[DFT (r2SCAN)] intermetallic Sc3Cu2Ga (space group P-3m1, no. 164): volumetric mass density = 5.22 g cm⁻³, energy above the convex hull of competing phases = 7 meV atom⁻¹, cohesive energy (E_coh) = 4.20 eV atom⁻¹, density of states at the Fermi level = 0.68 per eV per atom